Simulation summary

formula; system; theory; no-phonon line energy for electron trapping by the defect in charge state +2 [eV]; Franck–Condon shift for electron capture at charge +2 [eV]; average vibrational quantum for electron capture by a centre of charge +2 [meV]; lower bound on the HR factor for electron capture at charge +2; classical nonradiative multiphonon (NMP) barrier for electron capture in charge state +2 [eV]
baddeleyite (zirconium dioxide); sulfur substitutional on oxygen, Wyckoff position 4e, coordinated by 3 Zr and 1 O at an average distance of 2.21 Å; r²SCAN with HSE06 band edges; 2.76; 1.98; 42; 46.9; 0.08